Calculated properties

| Compound | Space group | Case | Functional | Remark | Result |
|---|---|---|---|---|---|
| BaCu₂GeSe₄ | P3₁21 | H interstitial | r²SCAN+rVV10, against HSE06's band edges | - | distance of the deepest charge transition level from the closer band edge 0.70 eV; donor level below the CBM 0.97 eV; acceptor CTL w.r.t. VBM 0.70 eV; H⁺ interstitial formation energy at the valence band edge 0.98 eV |
| ScSe2 | C2/m | interstitial Zn | a hydrogen-like model (on r²SCAN's band mass) | a hydrogen-like estimate | distance of the deepest charge transition level from the closer band edge 0.09 eV |
| ZrSnO4 | Cmmm | Sr on Sn's site | r²SCAN, against HSE06's band edges | - | distance of the deepest charge transition level from the closer band edge 1.11 eV |
| BiIn3S4 | Cc | interstitial Fe | r²SCAN+rVV10, against HSE06's band edges | - | distance of the deepest charge transition level from the closer band edge 0.55 eV |
| Ga₄O₈Sn | C2/m | Al interstitial | r²SCAN, against HSE06's band edges | - | distance of the deepest charge transition level from the closer band edge 1.98 eV |
| BiO₁₉Ta₇ | P-6c2 | B interstitial | r²SCAN, against HSE06's band edges | - | distance of the deepest charge transition level from the closer band edge 0.49 eV |
| RhSbZr | F-43m | H interstitial | r²SCAN+rVV10, against HSE06's band edges | - | distance of the deepest charge transition level from the closer band edge 0.59 eV; donor level below the CBM 0.59 eV; acceptor CTL w.r.t. VBM 0.96 eV; H⁺ interstitial formation energy at the valence band edge 0.90 eV |
| CuNaS₂ | Pnnm | substitutional P on the S site | r²SCAN+rVV10, against HSE06's band edges | - | distance of the deepest charge transition level from the closer band edge 0.50 eV; donor level below the CBM 0.89 eV |
| c-BP | - | substitutional Co on the B site | r²SCAN, against HSE06's band edges | - | distance of the deepest charge transition level from the closer band edge 0.82 eV |
| CO₂ | P4₂/mnm | H interstitial | r²SCAN+rVV10, against HSE06's band edges | - | distance of the deepest charge transition level from the closer band edge 3.86 eV; donor level below the CBM 4.57 eV; acceptor CTL w.r.t. VBM 5.19 eV; H⁺ interstitial formation energy at the valence band edge -1.24 eV |
| Lu2Ge2O7 | C2/m | Na on Lu's site | r²SCAN, against HSE06's band edges | - | distance of the deepest charge transition level from the closer band edge 1.97 eV |
| ZrSnO3 | R-3 | interstitial F | r²SCAN+rVV10, against HSE06's band edges | - | distance of the deepest charge transition level from the closer band edge 0.70 eV; donor level below the CBM 2.25 eV; acceptor CTL w.r.t. VBM 0.70 eV |
| Ga₅Lu₃O₁₂ garnet | - | Al interstitial | r²SCAN, against HSE06's band edges | - | distance of the deepest charge transition level from the closer band edge 1.48 eV |
| AsBe₂P₃Si₂ | C2 | substitutional Li on the Be site | a hydrogen-like model (on r²SCAN's band mass) | a hydrogen-like estimate | distance of the deepest charge transition level from the closer band edge 0.06 eV; acceptor CTL w.r.t. VBM 0.06 eV |
| Ce3Pt3Sb4 | I-43d | interstitial H | r²SCAN+rVV10, against HSE06's band edges | - | distance of the deepest charge transition level from the closer band edge 0.23 eV; donor level below the CBM 0.57 eV; H⁺ interstitial formation energy at the valence band edge 0.78 eV |
| O₈W₂Zr | P2₁3 | Mg interstitial | r²SCAN, against HSE06's band edges | - | distance of the deepest charge transition level from the closer band edge 1.30 eV |